Within transition-state theory on optB88-vdW//r2SCAN+rVV10 (no better than guessing on published processes), the initial uptake of GaCl3 with no inhibitor on clean molybdenum (110) versus OH-terminated amorphous SiO$_{2}$ (4.1 OH/nm²) (precursor gas at 10 Pa) (remark: r2SCAN+rVV10 missed its lab check on sticking probabilities; first steps on ideal surfaces, not a film's selectivity; one patch of a glass that a learned potential made; the slab has a lower form; this approach missed its lab check on selectivity; uptake on Mo(110) may be too high) is found to have a lg of the substrate-to-substrate uptake rate ratio, Mo(110) divided by SiO$_{2}$, T = 150 °C of 0.2, a lg of the substrate-to-substrate uptake rate ratio, Mo(110) divided by SiO$_{2}$, T = 250 °C of 0.6 and a lg of the substrate-to-substrate uptake rate ratio, Mo(110) divided by SiO$_{2}$, T = 350 °C of 1.2.